Simulation summary

Within r²SCAN molecular dynamics, one impact of a neutral 25 eV H atom on surface obtained by adding 13.5 F atoms per nm² to pristine Si(100) with tilted dimers in p(2×2) order (θ = 0°, aim point 0.1 Å from the topmost Si atom, impact parameters 1.30 Å to F at 0.8 Å above the top and 1.50 Å to F at 0.6 Å above the top, T = 0 K, depth positive below the host's topmost atom and negative above) (remark: the pseudopotentials make the closest collision's repulsion too low; one trajectory, not a mean) is found to have a projectile nearest-neighbour distance after 5.7 fs of 1.22 Å, a projectile nearest-neighbour distance after 6.7 fs of 1.71 Å, a projectile nearest-neighbour distance after 7.7 fs of 2.17 Å and a projectile nearest-neighbour distance after 8.6 fs of 2.70 Å.